orthorhombic Al2YN3 (Cmc21) by r2SCAN meta-GGA => K0 176 GPa